{"compound": "Sr3Lu4O9", "space_group": "R3, rhombohedral", "method": "DFT-r2SCAN", "mean Bader charge (Sr) [e]": 1.58, "mean Bader charge (Lu) [e]": 2.14, "mean Bader charge (O) [e]": -1.48}
{"compound": "MgAgIn", "space_group": "I4mm", "method": "DFT-r2SCAN", "width of hyperbolic range [eV]": 0.28, "mean interband ε2 from 800 to 2500 nm": 38}
{"compound": "Y4Rh3Si", "space_group": "Pmm2, orthorhombic", "method": "DFT-r2SCAN", "elastic constant (C11) [GPa]": 108, "elastic constant (C12) [GPa]": 97.4, "elastic constant (C13) [GPa]": 76.6, "elastic constant (C22) [GPa]": 107, "elastic constant (C23) [GPa]": 79.7, "elastic constant (C33) [GPa]": 132}
{"compound": "LaY2Bi3", "space_group": "P-3m1, trigonal", "method": "r2SCAN+rVV10", "nearest neighbours (Y–Bi) [Å]": 3.17, "nearest neighbours (La–Bi) [Å]": 3.28}
{"compound": "K2(H3PO4)(SeO4)", "space_group": "Pc, monoclinic", "method": "r2SCAN shifted to the HSE06 gap", "refractive index at 589 nm (at 18° from c)": 1.54, "refractive index at 589 nm (at 56° from a)": 1.56, "refractive index at 589 nm (along b)": 1.58}
{"compound": "LaY2PdPt2Sn3", "space_group": "Amm2, orthorhombic", "method": "DFT-r2SCAN", "electrons per atom (filled shells, La 5d)": 2.3, "band centre from the Fermi level (filled shells, La 5d) [eV]": -2.78, "electrons per atom (filled shells, La 4f)": 0.2, "band centre from the Fermi level (filled shells, La 4f) [eV]": -2.20, "electrons per atom (filled shells, Y 4d)": 2.0, "band centre from the Fermi level (filled shells, Y 4d) [eV]": -2.75}
{"compound": "TlYFeCl6", "space_group": "C2, monoclinic", "method": "r2SCAN+U+rVV10", "electrons per atom (filled shells, Tl 6s)": 2.0, "band centre from the valence band top (filled shells, Tl 6s) [eV]": -3.13, "electrons per atom (filled shells, Tl 6p)": 0.7, "electrons per atom (filled shells, Y 4d)": 1.6, "electrons per atom (filled shells, Fe 3d)": 6.2, "band centre from the valence band top (filled shells, Fe 3d) [eV]": -3.50}
{"compound": "ordered Cs0.5Rb0.5Au", "space_group": "Amm2, orthorhombic", "method": "r2SCAN + spin-orbit coupling", "r2SCAN gap with the coupling [eV]": 0.31}
{"compound": "Ti6AgSb2", "space_group": "P-62m, hexagonal", "method": "DFT-r2SCAN", "nearest neighbours (Ti–Ag) [Å]": 2.59, "nearest neighbours (Ti–Sb) [Å]": 2.77}
{"compound": "Cs5S2F", "space_group": "C2/c, monoclinic", "method": "r2SCAN+rVV10", "mean Bader basin volume (Cs) [Å³]": 37.8, "mean Bader basin volume (S) [Å³]": 42.9, "mean Bader basin volume (F) [Å³]": 16.8}
{"compound": "SrPdO2", "space_group": "Cmme", "method": "DFT-r2SCAN", "absorption of a small sphere in water (400 to 700 nm) [μm²/μm³]": 12, "absorption of a small sphere in water (700 to 1350 nm) [μm²/μm³]": 11}
{"compound": "RaAc2PtO5", "space_group": "P4/mbm, tetragonal", "method": "DFT-r2SCAN", "electron mass (in the ab plane) [m_e]": 0.64, "electron mass (along c) [m_e]": 1.2}